First-principles data

| formula | space group | system | theory | remark | calculated band gap [eV] |
|---|---|---|---|---|---|
| Na1 O3 Ru1 | C2/m | - | DFT-PBEsol | - | 0.00 |
| TaVMo | Imma | - | DFT-r2SCAN | - | 0.00 |
| Au1 Bi1 | - | film with its surfaces parallel to the (110) planes, approx. thickness 10 Å, Cu instead of the outermost Au | HISS+SOC | - | 0.00 |
| Ge2 Mn1 Sc2 | P4/mbm | (100) surface plane, d_slab = 9.8 Å | DFT-HSE06 | not the ground state | 0.00 |
| C2 Mo3 N2 Zr1 | C2/m | (010) surface plane, d_slab = 4.4 Å | DFT-HSE06 | - | 0.00 |
| Mn4 P2 U1 | P4₂/mnm | - | DFT-HSE06 | - | 0.00 |
| Al2 Au1 Zr2 | P4/mbm | (100) surface plane, d_slab = 9.8 Å | HISS+SOC | - | 0.00 |
| NiHfAs2 | Pnma | (001) surface, 6.5 Å film | TASK | - | 0.00 |
| Co2PdNi2 | - | (10-11) film, about 9 Å thick (on the ordered crystal's own axes) | DFT-r2SCAN | - | 0.00 |
| Al1 Mg1 Ni2 | Fm3̄m | - | DFT-HSE06 | - | 0.00 |
| Ag2SiS3 | Cmc21 | (100) surface, 5.7 Å film | HSE12s | - | 3.22 |
| Al2 Ga1 Hf3 Ni1 Pd2 | - | film with its surfaces parallel to the (010) planes, ~12 Å thick ({10-10} of the parent hexagonal lattice), outermost Pd replaced by Au | DFT-HSE06 | - | 0.00 |
| In2 La1 Y1 Zn2 | P3̄m1 | (112̄0) surface plane, d_slab = 9.3 Å | AM05 | - | 0.00 |
| SnGeS2Se2 | P1 | - | DFT (LDA) | - | 0.32 |
| As1 La1 O8 Sc1 V1 | I4̄m2 | - | DFT-r2SCAN | - | 3.52 |
| In6 S2 Se3 Te1 | Cm | ultrathin sheet, N = 2 layers | r2SCAN+D3(BJ) | - | 1.51 |